Computed values

When interstitial-type O defect near the boundary of non-crystalline Al2O3 on non-crystalline InGa3Zn2O8 (2.9 Å into the amorphous Al2O3 from interface 2, bonded to 2 O at charge +2, bonded to 3 Al at charge -2) is calculated with HSE06 hybrid DFT (remark: one site in one model; this method missed its lab check), the transition level above valence band of amorphous InGa3Zn2O8 (+1/0) is 1.60 eV, the transition level below conduction band of amorphous InGa3Zn2O8 (+1/0) is 1.26 eV, the transition level above valence band of amorphous Al2O3 (+1/0) is 1.28 eV and the transition level below conduction band of amorphous Al2O3 (+1/0) is 4.16 eV.
When V_O near the a-HfO2/a-InGa3Zn2O8 interface (2.0 Å into the amorphous HfO2 from interface 2, at a site bonded to 3 Hf) is calculated with HSE06 hybrid DFT (remark: one site in one model; one charge is only metastable; not converged with the cell's size; a charge may be bound only by the small cell; a lower structure may be missing; this method missed its lab check), the transition level above valence band of amorphous InGa3Zn2O8 (+2/0) is 3.87 eV, the transition level below conduction band of amorphous InGa3Zn2O8 (+2/0) is -1.01 eV, the transition level above valence band of amorphous HfO2 (+2/0) is 3.79 eV and the transition level below conduction band of amorphous HfO2 (+2/0) is 1.76 eV.